HSE06@PBE run on GeSiO4 (Pmn21), (100) surface, 4.2 Å film finished: electron affinity = 6.6 eV
DFT (LDA) run on Zn2SSe (P3m1), (11-20) surface, 3.9 Å film finished: electron affinity = 3.2 eV
TPSS run on monoclinic HfO2 (P21/c), (001) surface, 5.2 Å film finished: electron affinity = 2.5 eV; vs experiment: HfO2 (phase not stated): electron affinity = 2.5 eV
HSE06@PBE run on BiSbSeTe2 (R3m), ultrathin sheet, 3 layers (remark: doubtful) finished: electron affinity = 4.3 eV